{"compound": "HfTi5Sn4", "space_group": "P4/m", "system": "+1.5% biaxial strain in the (001) plane", "method": "HSEsol", "computed band gap [eV]": 0.0}
{"compound": "YLiI₄", "space_group": "P2/m", "method": "MN12-SX", "computed band gap [eV]": 3.1}